- monoclinic Cd2ZnS3 [C2, no. 5], under biaxial strain of -1% in the (001) plane: GGA-PBEsol hole conductivity effective mass (directional harmonic mean) 0.320 m_0, E(ε) − E(0) 1.294 meV/atom, half-trace of the in-plane stress tensor (compression negative) -0.831 GPa
- cubic Al4AsSb3 [P-43m, no. 215]: GGA-PBE hole conductivity effective mass (directional harmonic mean) 0.183 m_0, arithmetic mean of the Voigt and Reuss shear moduli 32.01 GPa, Hill-averaged Young's modulus 79.72 GPa, elastic stiffness c11 82.56 GPa, elastic stiffness c12 36.89 GPa
- rhombohedral BaTiO3 [R3m]: GLLB-SC (remark: doubtful: the result may have an error that comes from the set-up or the analysis) hole conductivity effective mass (directional harmonic mean) 1.436 m_0
- rhombohedral Lu4Ti3O12 [R-3, no. 148], under biaxial strain of -3% in the (0001) plane: mBJ (remark: doubtful) hole conductivity effective mass (directional harmonic mean) 2.406 m_0
- GeTi2O6 [C222], on the lattice of GeHf2O6: GGA-PBE (remark: doubtful) hole conductivity effective mass (directional harmonic mean) 2.585 m_0
- tetragonal GaAl2Sb3 [I-4m2, no. 119], +1% strain along [001], no Poisson relaxation: GGA-PBE hole conductivity effective mass (directional harmonic mean) 0.122 m_0, E(ε) − E(0) 0.720 meV/atom, axial stress under uniaxial loading (tensile positive) 0.749 GPa
- rhombohedral LiAgCl2 [R-3m, no. 166]: GGA-PBE hole conductivity effective mass (directional harmonic mean) 1.073 m_0
- tetragonal Sr2ZrTiO6 [P4mm, no. 99], at 6 GPa: PW91+U (remark: doubtful) hole conductivity effective mass (directional harmonic mean) 1.253 m_0